formula & symmetry & case & method & calculated band gap [eV] & experiment \\
\hline
HfTaMoC3 & P-3m1 & P-3m1 order with 33% unlike pairs & PBEsol & 0.00 & - \\
monoclinic Pt3S2Se4 & No. 12 & (001) biaxial strain, ε = -1.6% & r²SCAN+rVV10 & 0.00 & - \\
Mo2Sn3S10 & C2/m & - & optB88-vdW & 0.00 & - \\
orthorhombic strontium titanium oxide & No. 38 & - & PBEsol & 1.87 & SrTiO3 (perovskite): band gap = 3.2 eV (approximate value) \\